Simulation summary

| compound | space group | case | theory | remark | volume [Å³ per atom] |
|---|---|---|---|---|---|
| Ge3Si6C | Cm | +1.5% uniaxial deformation along [001] | r2SCAN | - | 19.0 |
| NiCu5 | P2/m | - | r2SCAN | - | 11.2 |
| Na3In3SeS5 | P31m | P = 0.5 GPa | HSE06 | - | 21.5 |
| ScNb2Mn3 | P4/mmm | - | HSE06 | doubtful: the run may have ended in a false, metastable or unconverged electronic or spin state | 15.8 |